{"compound": "InAl2BN4", "space_group": "P-42m", "system": "at 7.5 GPa", "method": "HSE06 hybrid DFT", "computed lowest direct bandgap [eV]": 3.523}
{"compound": "chalcopyrite CuBSe2", "space_group": "I-42d", "method": "CAM-B3LYP", "computed lowest direct bandgap [eV]": 5.308}
{"compound": "Ga2AlAs3", "space_group": "C222", "method": "evGW@r2SCAN", "computed lowest direct bandgap [eV]": 1.859}
{"compound": "CdZn4O5", "space_group": "I4/mmm", "system": "on the lattice of MgZn4O5", "method": "r2SCAN meta-GGA", "computed lowest direct bandgap [eV]": 2.994}